Simulation summary

| Crystal | Space group | Functional | Formation energy [eV per atom] |
|---|---|---|---|
| CsLiIr₄Ge₄ | P4/mmm, tetragonal | DFT (PBE) | -0.34 |
| YAgO₂ | R-3m, rhombohedral | r2SCAN meta-GGA | -2.48 |
| KLuSnO₄ | Pnma, orthorhombic | r2SCAN meta-GGA | -2.56 |
| Fe₅S₁₂ | C2/m, monoclinic | r2SCAN+rVV10 | -0.43 |
| YCu₄Al | Cmmm, orthorhombic | r2SCAN meta-GGA | -0.33 |
| pyrite-type PtBi₂ | Pa-3, cubic | r2SCAN+rVV10 | -0.27 |
| Ba₂ZnSb | Fm-3m, cubic | r2SCAN meta-GGA | -0.72 |
| ThPa₉ | P4/nmm, tetragonal | r2SCAN meta-GGA | 0.04 |
| Ba4ZnN3F | I4mm | r2SCAN+rVV10 | -1.20 |
| TlZnCl₃ | P6₃/mmc, hexagonal | r2SCAN+rVV10 | -1.34 |
| ZnBeS₂ | P3m1, trigonal | r2SCAN+rVV10 | -1.05 |
| Th2H(NH2)N2 | Cm | r2SCAN+rVV10 | -1.22 |
| Yb₂Th₈Co₅Ni₃ | Pmm2, orthorhombic | r2SCAN+rVV10 | -0.21 |
| GdNi₂Ge₂ | I4/mmm, tetragonal | r2SCAN meta-GGA | -0.69 |
| Zn₂P₂Se₆ | R-3, rhombohedral | HSE06+D3 | -0.40 |
| CsPd₂Sb₂ | I4/mmm, tetragonal | r2SCAN+rVV10 | -0.48 |